rock-salt scandium nitride, (001) surface, film thickness 8.9 Å
functional: PW91
remark: doubtful: it includes the strain energy of another functional's geometry
surface energy: 1.25 J/m2